Simulation summary

[DFT (PBEsol)] Pb₂SrS₃ in #164: bulk modulus = 58 GPa
[PET-OMAD-S (machine-learned potential)] Zr₃VC₂N₂ in #187: bulk modulus = 242 GPa
[PET-OMat-S (machine-learned potential)] Si₁₃C in #119: bulk modulus = 95 GPa
[DFT (PBEsol)] SrRuIrSe₆ in #149: bulk modulus = 74 GPa
[SevenNet-0 (machine-learned potential)] Ta₂Nb₂As₅P₃ in #1: bulk modulus = 136 GPa
[PET-OMat-S (machine-learned potential)] CaPtTe in #109: bulk modulus = 63 GPa
[DFT (PBEsol)] Sc₃Pd₂Ga in #123: bulk modulus = 108 GPa
[PET-MAD-S 1.6 (machine-learned potential)] RbCsSc₂Se₄ in #187: bulk modulus = 41 GPa
[MACE-MPA-0 (machine-learned potential)] LiLa₂TaS₄O₂ in #1: bulk modulus = 50 GPa
[DFT (PBEsol)] Ti₂CoAl₃ in #123: bulk modulus = 136 GPa
[PET-OMat-S (machine-learned potential)] BaPt3Si2 in P6/mmm: bulk modulus = 119 GPa
[DFT (PBEsol)] AgGaGeS4 in I-4: bulk modulus = 39 GPa
[DFT (PBEsol)] Zr₂ReRh in #123: bulk modulus = 196 GPa
[DFT (PBEsol)] NbVAg₈ in #65: bulk modulus = 137 GPa
[PET-OMat-S (machine-learned potential)] NaLuTe2 in R-3m: bulk modulus = 30 GPa
[PET-OMat-S (machine-learned potential)] Ta₂MoSi₆ in #21: bulk modulus = 191 GPa
[DFT (r2SCAN)] TiPdNiGa in #216: bulk modulus = 177 GPa
[DFT (PBEsol)] Ru3Sn2Si in Cmmm: bulk modulus = 209 GPa
[rVV10] ReTiMo2Te8 in Pmm2: bulk modulus = 39 GPa
[DFT (PBEsol)] Fe₄Ir in #87: bulk modulus = 211 GPa
[DFT (r2SCAN)] chalcopyrite MgGeAs₂: bulk modulus = 60 GPa
[PBEsol+D3(BJ)] BaSrTe₂ in #160: bulk modulus = 39 GPa
[DFT (PBEsol)] RhNi₂Zn₃ in #123: bulk modulus = 181 GPa
[GAM] MgPdCuSi in #216: bulk modulus = 144 GPa